Computed values

Crystal, System, Method, Remark, Shortest Si-H bond distance [Å], Maximum Si–H bond length [Å], Si(adsorbate)-O(surface) bond distance [Å], Height above the topmost non-hydrogen atom of the adsorbate-free surface [Å]
"(OH + H)/GaAs(110) (one Ga-OH bond per top Ga, one As-H bond per top As)", "Si atom (in SiH3; bonded to 3 H, and to O of the surface) of the adsorbed product of the step O-H* + SiH3(NiPr2) → O-SiH3* + HNiPr2, adsorbed at an areal density of 0.74/nm²", r2SCAN+rVV10, "the surface is metastable, as it has a lower form; the product may have lower forms", 1.48, 1.50, 1.62, 1.5